DFT results

* an O vacancy near the interface of amorphous SiO2 on amorphous InGaZnO4, 5.9 Å into the amorphous SiO2 from interface 2, total charge 0, reaction: Si-Si + H2 → Si-H + H-Si: r2SCAN (remark: one path at one site in one model; may include a change elsewhere in the stack; not checked against measurements) relative energy of the initial state (zero: separated neutral site and H₂ gas molecule) -0.02 eV, transition-state energy, E_TS, with the bare neutral site and H₂ in the gas phase as the energy zero 2.47 eV, energy change from the isolated neutral site and gaseous H₂ to the final state 0.44 eV